formula  space group  case  theory  remark  result
MnAu<sub>2</sub>Al  P6<sub>3</sub>/mmc, no. 194  neutral Vac<sub>Al</sub>, supercell of 32 atoms  hybrid DFT (HSE06)  -  DOS within ~0.4 eV of E<sub>F</sub> 0.246 states/eV per atom; near-E<sub>F</sub> spin polarization -1.27 %; net spin magnetic moment per cell 36.12 Bohr magnetons; largest local spin magnetic moment μ<sub>spin</sub> 4.573 Bohr magnetons
V<sub>4</sub>Pd<sub>4</sub>Ag<sub>3</sub>Au  C2, no. 5  -  DFT-PBEsol  doubtful  density 10.89 g/cm³; average nearest-neighbour interatomic distance 2.690 Å; length of lattice vector a 9.096 Å; b-axis length 8.233 Å; lattice parameter c 4.755 Å; conventional unit cell angle β 100.1 deg